## CrPd4 in I4/m
r2SCAN results
remark: not the ground state
magnetic moment: 0.71 Bohr magnetons per atom

## GaMg3 in Pm-3m
LAK results
electronic density of states near the Fermi level (within about 0.4 eV): 0.385 states/eV per atom

## Li4Y3LuPt4Ge4 in P-43m
PET-OMAD-S (machine-learned potential) results
volume per atom: 16.8 Å^3/atom

## W3Se2S3Te in Cm
vdW-DF results
remark: doubtful: it includes the strain energy of another functional's geometry
heat of formation: -0.54 eV/atom

## TiWMo2Co12 in P-6m2, vanadium substituting for Mo, 1 out of 6
PBEsol results
energy of substitution: -0.38 eV

## Cd3HgS4 in Pm
TASK results
theoretical largest energy gap near the Fermi level: 1.893 eV
theoretical energy separation between the highest filled and lowest empty states: 1.893 eV

## Mn2Ge in I4/mmm, Fe substituting for Mn (12-fold site), 12.5% Fe doping
PBEsol results
electronic density of states near the Fermi level (within about 0.4 eV): 0.871 states/eV per atom
spin polarization near the Fermi level: 11.07 %
total spin moment per cell: 16.86 μB
maximum local spin moment: 2.515 μB

## Sr2Pd6Sn in C2/m
r2SCAN results
theoretical E_gap: 0.00 eV

## KInTe2 in I4/mcm
r2SCAN results
heat of formation: -0.89 eV/atom

## Ta2CrFe3 in R-3m, neutral Cr vacancy, supercell size: 24 atoms, reference: pure elements
r2SCAN results
defect formation energy: 2.21 eV

## Ta2MoN3 in P-62m, neutral Ta-on-Mo antisite, 36-atom host supercell
SCAN+rVV10 results
remark: doubtful: the cells may differ in a second way, such as a distortion that only some of them made, so their differences needn't come from the stated change
electronic density of states near the Fermi level (within about 0.4 eV): 0.282 states/eV per atom

## GeC7 in Cm
TPSS results
volume per atom: 7.3 Å^3/atom

## TaVO5 in P-1
SCAN+rVV10 results
remark: doubtful: it includes the strain energy of another functional's geometry
Ta2O5–V2O5 mixing energy (C2/c endmembers as reference): 18.82 meV per atom

## In5AlP3Sb3 in Cm, neutral P vacancy (site 2 of 3), 36-atom host supercell
r2SCAN results
theoretical largest energy gap near the Fermi level: 0.209 eV
theoretical energy separation between the highest filled and lowest empty states: 0.000 eV

## Cu2HgBr3I in Cm, neutral Br-on-I antisite, 35-atom host supercell
HSE06 results
theoretical largest energy gap near the Fermi level: 1.575 eV
theoretical energy separation between the highest filled and lowest empty states: 1.575 eV

## Mg2ScZn in F-43m, neutral Sc vacancy, 32-atom cell
HSE12s results
electronic density of states near the Fermi level (within about 0.4 eV): 0.388 states/eV per atom

## Rb2MgMnF6 in P4/mmm
PBEsol results
remark: not the ground state
elastic modulus C44: 36.79 GPa
maximum local spin moment: 4.553 μB
ν (Hill average): 0.277
polycrystalline longitudinal elastic wave velocity vl: 5.346 km/s
transverse acoustic velocity vT in polycrystalline form: 2.969 km/s
Debye temperature from elastic constants: 406.9 K

## Pd6SnTe2 in P-62m, (10-10) surface plane, slab thickness = 6.4 Å
LDA results
work function Φ: 4.72 eV

## BaHf4S8 in R-3m, N substituting for S (site 2 of 2), 1 out of 16
r2SCAN results
cell parameter a: 7.186 angstrom
lattice parameter c: 22.39 angstrom
average nearest-neighbor distance at the 3-coordinate dopant site: 2.105 angstrom
ΔV_atom/V_atom: -3.476 %

## RhAl6Ge2 in P31m, neutral Rh-on-Ge antisite, supercell size: 54 atoms, reference: pure elements
WC results
remark: doubtful: it includes the strain energy of another functional's geometry
defect formation energy: -2.14 eV

## zircon GdVO4, Pb substituting for vanadium, 1 out of 6
PBEsol results
total spin moment per cell: 41 μB
maximum local spin moment: 6.881 μB

## In2Ga2As3Sb in Fmm2, Si substituting for Sb, 1 out of 4
PBEsol results
theoretical energy separation between the highest filled and lowest empty states: 0.000 eV

## HfZrBi in I4mm, (110) surface plane, slab thickness = 7.9 Å
HISS results
work function Φ: 3.84 eV

## Co6PtNi2Al3 in P-1, Pd substituting for Ni, 1 in 4
HSE06 results
electronic density of states near the Fermi level (within about 0.4 eV): 0.238 states/eV per atom
spin polarization near the Fermi level: 2.73 %
total spin moment per cell: 22.67 μB
maximum local spin moment: 2.016 μB

## SnGe5 in P3m1, neutral Ge vacancy (site 7 of 10), 48-atom cell, Sn-rich
SevenNet-0 (machine-learned potential) results
defect formation energy: 1.28 eV

## KRuTeO6 in P312, (11-20) surface, 7.8 Å film
r2SCAN results
remark: not the ground state
valence band maximum below the vacuum level: 6.22 eV

## BaYbLuNiO5 in Imm2
HSE06 results
remark: 4f moments left out
magnetic moment: 0.22 Bohr magnetons per atom

## Co4Ni5 in I4/mmm
r²SCAN+rVV10 results
remark: doubtful: it includes the strain energy of another functional's geometry
heat of formation: -0.01 eV/atom

## RhAg2Zn3 in P4/mmm
r2SCAN results
electronic density of states near the Fermi level (within about 0.4 eV): 0.245 states/eV per atom
arithmetic mean of the Voigt and Reuss shear moduli: 45.47 GPa
Young's modulus (Voigt–Reuss–Hill average): 121.2 GPa
elastic modulus C11: 171.1 GPa
elastic modulus C12: 100.9 GPa
elastic modulus C13: 104.4 GPa

## CaAg2ZnF8 in C2/m
HSE03 results
theoretical E_gap: 0.00 eV

## SbBO3 in P-1, sheet, 1 layer
rVV10 results
valence band maximum below the vacuum level: 5.98 eV

## Y2IrRh3Ge4 in P-4m2
PBEsol results
electronic density of states near the Fermi level (within about 0.4 eV): 0.455 states/eV per atom